the (10-10) Hg3Li surface (P6_3/mmc) (outermost layer 2 Hg, subsurface LiHg) was studied in r²SCAN, where its surface energy σ equals 0.41 J/m2. the (10-11) Mo6AgS8 surface (R-3) (outermost layer a half-occupied layer of Ag, subsurface S) was studied in r²SCAN, where its surface energy σ equals 0.49 J/m2. Within r²SCAN, the (10-10) surface of LuCuIn (P-62m) (ending in half a plane of LuCuIn over In) is found to have a surface energy σ of 1.47 J/m2. Within r²SCAN, the (100) surface of TaIr2Ge2 (Pnnm) (ending in Ge over Ir) is found to have a surface energy σ of 2.05 J/m2. the (001) MoZrSi surface (Pnma) (outermost layer Zr, subsurface Si) was studied in r²SCAN, where its surface energy σ equals 2.53 J/m2. the (11-4) In2MgSc3 surface (C2/m) (outermost layer In2MgSc3, subsurface In2MgSc3) was studied in r²SCAN, where its surface energy σ equals 1.13 J/m2. the (010) Cu3Pt2La surface (Cmmm) (outermost layer a half-occupied layer of LaCu, subsurface Cu) was studied in r²SCAN, where its surface energy σ equals 1.58 J/m2. Within r²SCAN, the (100) surface of MgZn2O3 (Imm2) (ending in MgZn2O3 over MgZn2O3) is found to have a surface energy σ of 1.28 J/m2.